Simulation summary

Co2InNRu (P4/mmm, No. 123)
functional: r2SCAN
electrons per atom (filled shells, Co 3d): 7.8
band centre from the Fermi level (filled shells, Co 3d): -2.30 eV
electrons per atom (filled shells, Ru 4d): 7.2
band centre from the Fermi level (filled shells, Ru 4d): -2.81 eV
electrons per atom (filled shells, In 5s): 1.1
band centre from the Fermi level (filled shells, In 5s): -7.35 eV

Au4Cu2Ge (Cmmm, No. 65)
functional: r2SCAN
volume: 16.5 Å³/atom

Zr5Al (P4/mmm)
functional: r2SCAN
colour CIELAB (L*): 79
colour CIELAB (a*): 1
colour CIELAB (b*): 4
colour CIELAB (C*): 4

AuGdPb (F-43m, No. 216)
functional: r2SCAN
colour CIELAB (L*): 77
colour CIELAB (a*): 3
colour CIELAB (b*): 3
colour CIELAB (C*): 4

hexagonal Ga2S3
functional: r2SCAN shifted to the HSE06 gap
onset of direct absorption at 1 per μm: 3.16 eV
computed onset above band gap: 0.23 eV
onset of direct absorption at 10 per μm: 4.10 eV
direct absorption at 589 nm: 0.00 per μm
efficiency of an ideal solar cell 0.5 μm thick by direct absorption: 3.6 %

C12H8Cl2N2Pb (C2/c)
functional: r2SCAN+rVV10
hole mass (at 28° from the normal to the ab plane): 2.0 m_e
hole mass (along b): 4.9 m_e
hole mass (at 4° from [10−1]): 18 m_e

Mn6FeZnN2 (P4/mmm)
functional: r2SCAN
field gradient Vzz (Fe): -0.93 ×10²¹ V/m²
field gradient's asymmetry (Fe): 0.00
field gradient Vzz (Zn): 1.01 ×10²¹ V/m²
field gradient's asymmetry (Zn): 0.00
quadrupole coupling size (Zn): 2.99 MHz
highest NQR line (Zn): 0.898 MHz

BiInS2 (P21/m, No. 11)
functional: r2SCAN+rVV10
computed least direct gap slope with log volume: -1.22 eV
hydrostatic bulk modulus: 34.8 GPa

AsIrS (Pmn21, No. 31)
functional: r2SCAN
electron mass (along c): 0.45 m_e
electron mass (along b): 0.67 m_e
electron mass (along a): 0.77 m_e

AcGe2LiPt2 (P-3m1, No. 164)
functional: r2SCAN
formation energy: -0.92 eV/atom

La4Ni3Ru (Pmm2, No. 25)
functional: r2SCAN
formation energy: -0.25 eV/atom

C16H10BrN4O3Re (P-1)
functional: r2SCAN+rVV10
quadrupole coupling size (Br): 220 MHz
highest NQR line (Br): 110 MHz